Computed values

compound	system	theory	remark	result
surface-fluorinated monoclinic ZrO2(-111) (F coverage: 18.0 atoms/nm²)	ligand transfer F* + AlCl(CH3)2 → Cl* + AlF(CH3)2, which hands Cl to a top Zr atom (originally bonded to 5 F and 3 O; already with 1 Cl in place of as many F), 1.33 nm² supercell	r2SCAN+rVV10	the starting surface has a lower form; the surface is metastable, as it has a lower form	transition-state Bader charge of the reacting F atom -0.84 e; transition-state Bader charge of the reacting Al atom 2.44 e; transition-state Bader charge of the reacting Cl atom -0.65 e
RuAl(110) with 9.0 fluorine atoms per square nanometre on the terrace	etch step *RuF3 + *F → RuF4(g) (the Ru is an adatom, and takes F from the terrace), 1.00 nm² supercell	r2SCAN+rVV10	other bonds change too; r2SCAN+rVV10's magnetism here may be an artefact; the saddle may be that of another motion	transition-state Bader charge of the reacting F atom -0.87 e
(100) facet of LiF	ligand transfer F* + Al(CH3)2(OCH3) → OCH3* + AlF(CH3)2, which hands OCH3 to a top Li atom (originally bonded to 5 F), 1.18 nm² supercell	r2SCAN+rVV10	-	transition-state Bader charge of the reacting F atom -0.92 e; transition-state Bader charge of the reacting Al atom 2.49 e; transition-state Bader charge of the reacting O atom -1.38 e